Simulation summary

- hexagonal Hf$_{5}$TiS$_{6}$ (space group P$\bar{6}$2m), +2% biaxial strain in the (0001) plane: DFT-r2SCAN average DOS within approximately ±0.4 eV of the Fermi level 0.133 states/eV per atom, strain energy E$_{s}$ 11.44 meV/atom, average in-plane stress (σ$_{xx}$ + σ$_{yy}$)/2 (tensile > 0) 5.318 GPa